First-principles data

According to hybrid DFT (HSE06), O on C's site next to Sn on C's site in C [Fd-3m] (charge +1, spin 1/2, about Cs symmetry, nucleus: C with 4 C at 1.51 to 1.56 Å, 1.51 Å from the atom with the most spin) has a ¹³C isotropic hyperfine parameter a_iso of -19.9 MHz, an axial component b of the carbon-13 hyperfine tensor (A∥ = a + 2b) of -0.73 MHz, a site spin magnetisation (Voronoi-cell integration) of -0.009 electrons, a spin-up minus spin-down s occupation in the atom's PAW sphere of -0.003 electrons and a net p-electron spin within the atom's projector augmented-wave sphere of -0.015 electrons.